Zn4Ge4TeSe3 in P3m1
functional: r2SCAN
cell volume per atom: 20.3 Å^3/atom

MgZn4O5 in Immm
functional: SevenNet-l3i5 (machine-learned potential)
cell volume per atom: 10.1 Å^3/atom

AgPd$_8$ in I4/mmm, tetragonal
functional: EAM (force field)
cell volume per atom: 14.9 Å^3/atom

Zn$_4$CdS$_3$Te$_2$ in Imm2, orthorhombic
functional: PET-OMAD-S+D3(BJ) (machine-learned potential)
cell volume per atom: 22.8 Å^3/atom

ordered Cd$_{0.5}$Zn$_{0.5}$S in Pmc2$_1$, orthorhombic
functional: PBEsol
cell volume per atom: 21.8 Å^3/atom

BaCa2MgSn2O8 in P-3
functional: r2SCAN
cell volume per atom: 14.6 Å^3/atom

ZnCu$_2$GeS$_4$ in Fmm2, orthorhombic
functional: r2SCAN
cell volume per atom: 18.5 Å^3/atom

Ta3V5Mo4Os4 in P-43m
functional: r2SCAN
cell volume per atom: 14.8 Å^3/atom

RuMnLuSi$_2$ in I$\bar{4}$m2, tetragonal
functional: PBEsol
cell volume per atom: 15.4 Å^3/atom

RhLa$_2$ in R$\bar{3}$m, rhombohedral
functional: PET-OMat-S (machine-learned potential)
cell volume per atom: 32.6 Å^3/atom

YAlN2 in P4/mmm
functional: PBEsol
cell volume per atom: 11.9 Å^3/atom

KHg4BiAs2 in P4mm
functional: PBEsol
cell volume per atom: 27.1 Å^3/atom

Al$_2$Pd$_2$Mg in P$\bar{1}$, triclinic
functional: PBEsol
cell volume per atom: 15.9 Å^3/atom

Ni$_2$TaMg in P4/mmm, tetragonal
functional: PET-OMat-S (machine-learned potential)
cell volume per atom: 15.0 Å^3/atom

Pd$_4$RhTi$_5$ in P4/mmm, tetragonal
functional: PBEsol
cell volume per atom: 14.9 Å^3/atom

La3PdPtGe2 in C2/c
functional: PBEsol
cell volume per atom: 24.5 Å^3/atom

AlNiPdTi in F$\bar{4}$3m, cubic
functional: SevenNet-l3i5 (machine-learned potential)
cell volume per atom: 14.1 Å^3/atom

NdNaO$_2$ in I4$_1$/amd, tetragonal
functional: PBEsol
cell volume per atom: 14.7 Å^3/atom

HfZrMo4O16 in C2
functional: PBEsol
cell volume per atom: 12.8 Å^3/atom

Zr$_4$AsN$_2$S in P$\bar{6}$m2, hexagonal
functional: PET-OMat-S (machine-learned potential)
cell volume per atom: 15.5 Å^3/atom

ordered Hf$_{0.5}$Ti$_{0.5}$N in I4$_1$/amd, tetragonal
functional: PET-OMat-S (machine-learned potential)
cell volume per atom: 10.8 Å^3/atom

Ta3V2S8 in C2/m
functional: PET-OMat-S (machine-learned potential)
cell volume per atom: 18.1 Å^3/atom

Al$_2$NiRu in P4/mmm, tetragonal
functional: SevenNet-l3i5 (machine-learned potential)
cell volume per atom: 12.9 Å^3/atom

HfSe2 in Pca21
functional: WC
cell volume per atom: 22.1 Å^3/atom

Zr$_2$Te in C2/m, monoclinic
functional: r2SCAN+D3(BJ)
cell volume per atom: 24.7 Å^3/atom

CsBrF in I4/mmm, tetragonal
functional: SevenNet-l3i5 (machine-learned potential)
cell volume per atom: 33.0 Å^3/atom

Ta2Ru3Rh3 in Pm
functional: rVV10
cell volume per atom: 15.1 Å^3/atom

SnMg$_3$Se$_4$ in I$\bar{4}$2m, tetragonal
functional: r2SCAN
cell volume per atom: 29.0 Å^3/atom

VTi$_2$Ge$_2$ in P4/mbm, tetragonal
functional: r2SCAN
cell volume per atom: 15.3 Å^3/atom

Rh$_3$CaGe$_2$ in P6/mmm, hexagonal
functional: PBEsol
cell volume per atom: 16.8 Å^3/atom

NiMnRh$_4$Se$_{12}$ in P$\bar{1}$, triclinic
functional: MACE-MPA-0 (machine-learned potential)
cell volume per atom: 19.6 Å^3/atom

RhAsP in P2$_1$, monoclinic
functional: r2SCAN
cell volume per atom: 16.3 Å^3/atom